Sn2Ge2SeTe3 [Cm], -0.75% axial strain in the [001] direction; GGA-PBE (remark: doubtful: the gap is so narrow that the bands may be inverted); m_e*: 0.22 m_0
ordered Ga0.25Al0.75N [P3m1], +1.5% (0001) biaxial strain; GGA-PBEsol; m_e*: 0.26 m_0
Al2BiLaO6 [P42/mcm], -3% (001) biaxial strain; GGA-PBEsol; m_e*: 0.40 m_0
Sc2Ge2Te5 [P-3m1], +1% (0001) biaxial strain; LDA (remark: doubtful); m_e*: 0.46 m_0
InSc2YN4 [P4mm], pressure: 5 GPa; GGA-PBE; m_e*: 0.26 m_0
rock-salt magnesium oxide; r²SCAN; m_e*: 0.37 m_0
Sr2AlTaO6 [P4/mmm], on the lattice of Sr2ScTaO6; r²SCAN (remark: doubtful); m_e*: 0.46 m_0
MoSSe, 2D sheet; GGA-PBEsol; m_e*: 0.61 m_0